DFT results

We ran MACE-MPA-0 (machine-learned potential) on AlGa₂InSb₄ (space group Amm2) (-3% biaxial strain in the (100) plane, other dimensions held) (remark: without LO-TO splitting) and found that its highest zone-center phonon is 308 cm⁻¹.

When As₂CuO₂Y₂Zn (space group P4̄m2) (+2.4% biaxial strain in the (110) plane, other dimensions held) is calculated with PBEsol (remark: without LO-TO splitting), the highest zone-center phonon is 523 cm⁻¹.

We ran PBEsol on Ba₂MnO₆Te (space group Fm3̄m) (-1.5% biaxial strain in the (001) plane) (remark: not the ground state; without LO-TO splitting) and found that its highest zone-center phonon is 554 cm⁻¹.

When Na3EuBi2S6 (space group C2/m) is calculated with PBEsol (remark: without LO-TO splitting), the highest zone-center phonon is 242 cm⁻¹.